- Al$_{2}$Co$_{5}$Ni (I4/mmm), constrained to the Fe$_{2}$Co$_{5}$Ni lattice: BEEF-vdW magnetic moment 0.8 μB per atom